Simulation summary

Compound  System  Method  Remark  Harmonic wavenumber of the band's lowest mode [cm-1]  Harmonic wavenumber of the band's highest mode [cm-1]
dried amorphous SiO2, with strained, exposed Si and 1.4 free OH per nm²  band of the O-H stretch of OH bonded to Si (2 modes per cell), 1.5 nm² cell  r2SCAN+rVV10  such values missed their lab check in r2SCAN+rVV10; one small patch, and a learned potential made the glass  3846  3851
(10-10) face of beta-Si3N4 carrying 4.5 NH2 sites and 4.5 NH sites per nm²  band of the wag of NH2 bonded to Si (mixed with the motion of the slab's own bonds; Si-N stretch of NH2 bonded to Si; 6 modes per cell), 1.3 nm² cell  r2SCAN+rVV10  such values missed their lab check in r2SCAN+rVV10; less sure, as it couples to atoms that were held  704  732
H-terminated Si(100)-(2×1) (one H per dimer atom)  band of the rock of CH3 bonded to N (the 3rd highest in wavenumber of 3 such; 4 modes per cell) at the reacting site after the step Si-H* + HfCp(NMe2)3 → Si-Hf(C5H5)(NMe2)2* + HNMe2, 1.2 nm² cell  r2SCAN+rVV10  the product may have lower forms  1072  1091